- MoCo2Ni in I-4m2: optB86b-vdW calculated band gap 0.0 eV
- (010)-oriented K2CdO2 surface in Pbcn, #60, film 6.1 angstroms in thickness: r²SCAN+D3(BJ)-ATM surface energy 0.8 J/m²
- (100)-oriented ordered In0.5Ga0.5As surface in P-4m2, #115, film 10.4 angstroms in thickness: HSE electron affinity 3.9 eV
- Pd2P2O7 in C2/c, #15, gallium dopant on a palladium site (site 2 of 2), on 1 of 8 sublattice sites: r²SCAN substitution energy -2.5 eV
- FeCuAl in P4/nmm, #129: rVV10 net moment 0.7 μB per atom
- Hf10PtSb5 in C2, #5, neutral missing antimony atom (next to 10 Hf), 32-site supercell: HSE density of states within about 0.4 eV of the Fermi level 0.549 states/eV per atom
- Ga5PAs4 in Imm2, (100) surface, 6.0 Å film: PBEsol+D3(BJ) electron affinity 4.8 eV
- CsCl-type ScAu, hafnium dopant on a scandium site, on 1 of 16 sublattice sites: r²SCAN+SOC density of states within about 0.4 eV of the Fermi level 0.728 states/eV per atom